DFT results

Task: estimate the optB88-vdW//r2SCAN+rVV10 result for the reaction Ru(EtCp)2 → Ru(EtCp)* + EtCp* (Ru(EtCp)2 = bis(ethylcyclopentadienyl)ruthenium) on bare tungsten(110) (1.13 nm² cell) (remark: r2SCAN+rVV10 missed its lab check on barriers; a higher saddle may lie on the way; crowded by its periodic images).
Answer: TS energy relative to separated reactants -2.76 eV

Task: estimate the optB88-vdW//r2SCAN+rVV10 result for the reaction O-H* + Ru(EtCp)(dmpd) → O-Ru(EtCp)* + Hdmpd (Ru(EtCp)(dmpd) = (2,4-dimethylpentadienyl)(ethylcyclopentadienyl)ruthenium) at a full inhibitor layer of bis(dimethylamino)dimethylsilane (bound by SiMe2(NMe2)2 + H* → SiC4H12N* + C2H7N; 2.1 per nm²) on amorphous SiO2 surface bearing 4.1 OH groups per nm² (1.45 nm² cell) (remark: not checked against measurements; one patch of a glass that a learned potential made; the slab has a lower form).
Answer: TS energy relative to separated reactants 0.17 eV, activation energy from the adsorbed state 1.28 eV, shift of the transition-state energy by the inhibitor, inhibited less uninhibited surface, each at its best site 1.00 eV, E(adsorbed products) − E(separated reactants) -0.11 eV and energy of the separated products relative to the separated reactants 1.52 eV

Q: What does optB88-vdW//r2SCAN+rVV10 give for the reaction Hf(NMe2)4 → HfC8H24N4(H)* (in which the surface's O-H bond parts, with what it took from the surface in brackets; Hf(NMe2)4 = tetrakis(dimethylamido)hafnium) at a full inhibitor layer of 1,3-dimethylimidazol-2-ylidene (bound by IMe + H* → C5H9N2*; 0.8 per nm²) on amorphous HfO2 surface bearing 6.7 OH groups per nm² (1.19 nm² cell) (remark: not checked against measurements; one patch of a glass that a learned potential made)?
A: The TS energy relative to separated reactants is -1.42 eV and the shift of the transition-state energy by the inhibitor, inhibited less uninhibited surface, each at its best site is 0.86 eV.

Task: estimate the optB88-vdW//r2SCAN+rVV10 result for the reaction [C2H3O2]* + MoF6 → F* + [C2H3O2]MoF5 at a full inhibitor layer of acetic acid (bound by AcOH + NH2* → C2H3O2* + NH3; 4.3 per nm²), less one molecule per cell, on amorphous Si3N4 with 4.3 NH2 and 4.3 NH per nm² (1.16 nm² cell) (remark: not checked against measurements; a higher saddle may lie on the way; an unconfirmed saddle; its edge-sharing tetrahedra may be unusually reactive; one patch of a glass that a learned potential made; the slab has a lower form).
Answer: TS energy relative to separated reactants 0.53 eV and activation energy from the adsorbed state 1.31 eV

Q: What does rev-vdW-DF2 on r2SCAN+rVV10 geometries give for the reaction Al-O + H2O → Al-OH + H-O of one molecule with one Al-O bond in Al2O3 in non-crystalline form (mean over 3 typical bonds) (remark: barely checked against measurements; a learned potential made the glass; probably about 0.2 eV too low, to judge by coupled cluster on molecules; the search is unsure in glasses with a metal; many such bonds gave no path; at some sites the attacked bond doesn't fully break; at some sites it includes a lasting rearrangement of the glass; at some sites a higher saddle may lie on the way)?
A: The energy of the transition state with respect to the separated reactants (free molecule and glass) is 2.26 eV.

Q: What does rev-vdW-DF2//r2SCAN+rVV10 give for the reaction HfCpCl3 → C5H4Cl3Hf* + H* (by C-H scission; HfCpCl3 = trichloro(cyclopentadienyl)hafnium) on bare ruthenium(0001) (1.01 nm² cell) (remark: r2SCAN+rVV10 missed its lab check on barriers)?
A: The TS energy relative to separated reactants is -1.97 eV.

Task: estimate the rev-vdW-DF2//r2SCAN+rVV10 result for the reaction [C4H10O3P]* + Mo(PhEt)2 → [C4H10O3P]Mo(PhEt)* + PhEt (Mo(PhEt)2 = bis(ethylbenzene)molybdenum) at a full inhibitor layer of butylphosphonic acid (bound by BuPO3H2 → PC4H10O3* + ½ H2; 5.6 per nm²) on bare TiN(100) surface (1.78 nm² cell) (remark: not checked against measurements; from a constrained structure, not a true saddle).
Answer: TS energy relative to separated reactants 8.44 eV and activation energy from the adsorbed state 8.91 eV

Task: estimate the rev-vdW-DF2//r2SCAN+rVV10 result for the reaction Mo(NtBu)2(NMe2)2 → Mo(NtBu)(NMe2)2* + NtBu* (Mo(NtBu)2(NMe2)2 = bis(tert-butylimido)bis(dimethylamido)molybdenum) at a full inhibitor layer of aniline (bound by aniline → C6H6N* + ½ H2; 2.6 per nm²) on bare molybdenum(110) (1.54 nm² cell) (remark: not checked against measurements; from a constrained structure, not a true saddle; its electronic state is in doubt).
Answer: TS energy relative to separated reactants 6.59 eV, activation energy from the adsorbed state 7.35 eV and shift of the transition-state energy by the inhibitor, inhibited less uninhibited surface, each at its best site 10.79 eV